Calculated properties

Compound	Symmetry	Method	Energy of formation [eV/atom]
Sm₄O₄Se₃	Amm2, #38	r2SCAN	-3.07